First-principles data

compound  system  functional  remark  result
SiH decomposition (SiH* → H* + Si*) over O-modified Mo(110) with 10.7 O adatoms per nm²  1.12 nm² surface supercell  harmonic transition-state theory on rev-vdW-DF2  this method missed its lab check on clean surfaces' barriers; the layer rearranges into a lower form than its reference; the layer has a lower arrangement that the search missed; the barrier may be far too high, as the path may not begin at the reactant's lowest pose; the layer rearranges into a higher form than its reference, and a lower one may exist; the saddle is mainly another motion than the bond's breaking  log10 of the site-normalized backward rate constant in s⁻¹ at unit coverages, 300 °C 9.6
Si2(ads) → 2 Si(ads) on Rh(211)  -  harmonic transition-state theory on optB88-vdW//rev-vdW-DF2  the same calculation in rev-vdW-DF2 missed its lab check on barriers; the barrier may be too low, as DFT didn't follow the whole path  log10 of the site-normalized backward rate constant in s⁻¹ at unit coverages, 300 °C 6.3
loss of SiI from cyclo[CH(SiI)CHCHCHCH](a) to give Cp(a) + SiI(a) on tetragonal-phase MoSi2 (Si-terminated (112) surface)  -  harmonic transition-state theory on optB88-vdW//rev-vdW-DF2  the same calculation in rev-vdW-DF2 missed its lab check on barriers; the surface itself rearranges; a lower minimum than the products' lies just after the saddle  log10 of the site-normalized backward rate constant in s⁻¹ at unit coverages, 300 °C 9.8
the reaction TiCl4* + SiCl3* → TiCl3* + SiCl4* on Si-terminated C49-TiSi2(021) (axes a < c < b)  -  harmonic transition-state theory on optB88-vdW//rev-vdW-DF2  the same calculation in rev-vdW-DF2 missed its lab check on barriers; the surface itself rearranges; the path may rise further; only an estimate, as no saddle converged; further bonds break past the saddle  log10 of the site-normalized backward rate constant in s⁻¹ at unit coverages, 300 °C 12.5
SiH3F(ads) → SiH2F(ads) + H(ads) on the Ru(0001) surface  -  harmonic transition-state theory on RPBE//rev-vdW-DF2  it probably has a faster way to split; no saddle, as the path falls straight to the products; a reactant or product has no intact minimum; further bonds break past the saddle  log10 of the site-normalized backward rate constant in s⁻¹ at unit coverages, 300 °C 12.6
cyclo[CH(CH3)CH2CH2CH2CH2]_ads → cyclo[C(CH3)CH2CH2CH2CH2]_ads + H_ads at the iridium (111) surface  -  harmonic transition-state theory on RPBE//rev-vdW-DF2  -  log10 of the site-normalized backward rate constant in s⁻¹ at unit coverages, 300 °C 7.6; log10 of the reactive sticking coefficient at 300 °C -17.3
splitting of chemisorbed SiCl3N(CH3)2 into adsorbed SiCl2N(CH3)2 and a chlorine adatom on Si-terminated TaSi2(10-12)  -  harmonic transition-state theory on RPBE//rev-vdW-DF2  -  log10 of the site-normalized backward rate constant in s⁻¹ at unit coverages, 300 °C -4.4; log10 of the reactive sticking coefficient at 300 °C -18.5